Computed values

1. LaCu3Ru4O12 [Im-3]: PBEsol K0 230 GPa
2. InZnSc [P63mc, no. 186]: r²SCAN K0 78 GPa
3. Mo5SrO8 [P21/c, no. 14]: r²SCAN K0 185 GPa
4. Re2SnO8 [P-3m1, no. 164]: r²SCAN K0 17 GPa
5. Ti5Sb [Cmmm, no. 65]: r²SCAN K0 110 GPa
6. ZrMoO5 [C2/c]: r²SCAN K0 37 GPa
7. CuAu-type copper indium diselenide: r²SCAN+rVV10 K0 65 GPa [experiment: CuInSe2 (chalcopyrite, I-42d): bulk modulus = 48 GPa]
8. Cu4Ca3 [Cmcm, no. 63]: r²SCAN K0 51 GPa
9. V16Bi3O32 [P1, no. 1]: r²SCAN+U K0 151 GPa
10. TaZr7C8 [Fm-3m, no. 225]: r²SCAN K0 244 GPa
11. HfZn15Sn16Sb16P16 [P1]: r²SCAN+rVV10 K0 60 GPa
12. Fe7Si4O16 [P21/c, no. 14]: r²SCAN+U K0 137 GPa
13. Sn8Fe7CdCu16Se32 [I-42m, no. 121]: r²SCAN K0 63 GPa
14. GdIBr2 [C2/m, no. 12]: r²SCAN+rVV10 K0 13 GPa
15. Th6Mn23-type Co23Hf6: r²SCAN+rVV10 K0 187 GPa
16. Al3CoGd3Si2 [P-62m, no. 189]: r²SCAN K0 94 GPa